crystal	space group	case	functional	result
CaZnPtGe2(100) surface	I-4m2	4.2 Å film	r2SCAN	mean nearest-neighbour (NN) spacing 2.550 Å; film thickness measured between the outermost atomic centers 3.537 Å; minimum interatomic distance 2.450 Å
AlB3As4(11-20) surface	R3m	5.2 Å film	r2SCAN	mean nearest-neighbour (NN) spacing 2.094 Å; film thickness measured between the outermost atomic centers 4.530 Å; minimum interatomic distance 2.028 Å
ScPdIn2	-	(001)-oriented film, about 11 Å thick (on the ordered crystal's own axes), with Sn for the outermost In	PBEsol	mean nearest-neighbour (NN) spacing 2.757 Å; geometric thickness (center to center of the outermost atoms) 10.04 Å; substituent–host NN distance in the slab 2.720 Å
α-CsReO4	I41/amd	(001) surface, 11.0 Å film	r2SCAN	mean nearest-neighbour (NN) spacing 1.965 Å; film thickness measured between the outermost atomic centers 9.304 Å; minimum interatomic distance 1.737 Å
ordered VTa0.5Nb0.5O4(010) surface	Immm	9.8 Å film	r2SCAN	mean nearest-neighbour (NN) spacing 1.907 Å; film thickness measured between the outermost atomic centers 8.906 Å; minimum interatomic distance 1.792 Å
CuO	I4/m	(100) surface, 3.4 Å film	r2SCAN	mean nearest-neighbour (NN) spacing 1.873 Å; film thickness measured between the outermost atomic centers 1.489 Å; minimum interatomic distance 1.851 Å
HfO2(100) surface	C2/m	7.7 Å film	r2SCAN	mean nearest-neighbour (NN) spacing 1.993 Å; film thickness measured between the outermost atomic centers 6.976 Å; minimum interatomic distance 1.928 Å
AuF2	Cmce	2D sheet, 2 layers	r2SCAN+D3(BJ)	mean nearest-neighbour (NN) spacing 2.076 Å; geometric thickness (center to center of the outermost atoms) 4.255 Å; average interlayer spacing 2.968 Å
Ru3PtAl4(11-20) surface	R-3m	4.2 Å film	r2SCAN	mean nearest-neighbour (NN) spacing 2.548 Å; film thickness measured between the outermost atomic centers 2.138 Å; minimum interatomic distance 2.542 Å
ordered ScAs0.5Sb0.5(110) surface	P4/mmm	11.2 Å film	r2SCAN	mean nearest-neighbour (NN) spacing 2.769 Å; film thickness measured between the outermost atomic centers 9.174 Å; minimum interatomic distance 2.641 Å
PdAg3(100) surface	Pmmn	7.0 Å film	r2SCAN	mean nearest-neighbour (NN) spacing 2.824 Å; film thickness measured between the outermost atomic centers 4.691 Å; minimum interatomic distance 2.801 Å
Ti6RuCu5(010) surface	Cmm2	19.6 Å film	r2SCAN	mean nearest-neighbour (NN) spacing 2.523 Å; film thickness measured between the outermost atomic centers 17.57 Å; minimum interatomic distance 2.337 Å
ordered Hf0.2Zr0.8Zn(110) surface	P4/mmm	9.3 Å film	r2SCAN	mean nearest-neighbour (NN) spacing 2.850 Å; film thickness measured between the outermost atomic centers 7.124 Å; minimum interatomic distance 2.805 Å
Fe4Pd4Ni5	I4/m	(100) surface, 14.0 Å film	PBEsol	mean nearest-neighbour (NN) spacing 2.452 Å; film thickness measured between the outermost atomic centers 13.12 Å; minimum interatomic distance 2.328 Å
KSrBi	-	(10-10)-oriented film, about 10 Å thick, with P for the outermost Bi	PBEsol	mean nearest-neighbour (NN) spacing 3.074 Å; geometric thickness (center to center of the outermost atoms) 8.155 Å; substituent–host NN distance in the slab 2.904 Å
SnPtS2Se2	Cm	2D sheet, 4 layers	HSE06+D3	mean nearest-neighbour (NN) spacing 2.456 Å; geometric thickness (center to center of the outermost atoms) 20.70 Å; average interlayer spacing 5.940 Å
K2AlF6(11-20) surface	P-3m1	11.2 Å film	r2SCAN	mean nearest-neighbour (NN) spacing 1.993 Å; film thickness measured between the outermost atomic centers 10.72 Å; minimum interatomic distance 1.786 Å
MgGa2SiAs4(100) surface	I-42m	5.8 Å film	r2SCAN	mean nearest-neighbour (NN) spacing 2.446 Å; film thickness measured between the outermost atomic centers 5.678 Å; minimum interatomic distance 2.344 Å
TiMo2Al2(100) surface	P4/mbm	10.1 Å film	r2SCAN	mean nearest-neighbour (NN) spacing 2.544 Å; film thickness measured between the outermost atomic centers 8.887 Å; minimum interatomic distance 2.479 Å
ordered Ba0.5Sr0.5F	-	(11-20)-oriented film, about 9 Å thick (on the ordered crystal's own axes), with Ra for the outermost Ba	PBEsol	mean nearest-neighbour (NN) spacing 2.427 Å; geometric thickness (center to center of the outermost atoms) 6.629 Å; substituent–host NN distance in the slab 2.619 Å
Ag3Cu2Al2(11-20) surface	R3m	5.6 Å film	r2SCAN	mean nearest-neighbour (NN) spacing 2.534 Å; film thickness measured between the outermost atomic centers 4.220 Å; minimum interatomic distance 2.407 Å
Pb4CdS5(001) surface	I4/m	11.7 Å film	HSE06	mean nearest-neighbour (NN) spacing 2.698 Å; film thickness measured between the outermost atomic centers 8.873 Å; minimum interatomic distance 2.656 Å
Rb2TeO2F4(110) surface	C2/m	5.2 Å film	HSE06	mean nearest-neighbour (NN) spacing 2.107 Å; film thickness measured between the outermost atomic centers 3.310 Å; minimum interatomic distance 1.804 Å
PbTe2(001) surface	Pnnm	9.5 Å film	PBEsol	mean nearest-neighbour (NN) spacing 2.865 Å; film thickness measured between the outermost atomic centers 7.270 Å; minimum interatomic distance 2.753 Å
AuSnSb(001) surface	Pbca	19.7 Å film	r2SCAN	mean nearest-neighbour (NN) spacing 2.717 Å; film thickness measured between the outermost atomic centers 17.82 Å; minimum interatomic distance 2.700 Å
ordered Sn0.5Ge0.5Se	P2_1/c	2D sheet, 1 layer	r2SCAN+rVV10	mean nearest-neighbour (NN) spacing 2.580 Å; geometric thickness (center to center of the outermost atoms) 2.960 Å; a 4.568 Å; lattice constant b 7.939 Å
HfZr3NbN5	Imm2	(010) surface, 4.5 Å film	r2SCAN	mean nearest-neighbour (NN) spacing 2.186 Å; film thickness measured between the outermost atomic centers 2.767 Å; minimum interatomic distance 2.107 Å
ordered HgS0.4Te0.6(100) surface	I-4m2	8.9 Å film	r2SCAN	mean nearest-neighbour (NN) spacing 2.618 Å; film thickness measured between the outermost atomic centers 7.996 Å; minimum interatomic distance 2.478 Å
BaCu4As2(10-10) surface	R-3m	4.8 Å film	PBEsol	mean nearest-neighbour (NN) spacing 2.485 Å; film thickness measured between the outermost atomic centers 3.953 Å; minimum interatomic distance 2.285 Å
SrAgBiSe3	P21/m	(010) surface, 4.2 Å film	HSE06	mean nearest-neighbour (NN) spacing 2.700 Å; film thickness measured between the outermost atomic centers 3.072 Å; minimum interatomic distance 2.635 Å
Ag5Cu4(101) surface	I4/mmm	11.3 Å film	r2SCAN	mean nearest-neighbour (NN) spacing 2.612 Å; film thickness measured between the outermost atomic centers 11.06 Å; minimum interatomic distance 2.392 Å
trigonal BiF3(0001) surface	-	10.7 Å film	HSE06	mean nearest-neighbour (NN) spacing 2.324 Å; film thickness measured between the outermost atomic centers 9.382 Å; minimum interatomic distance 2.261 Å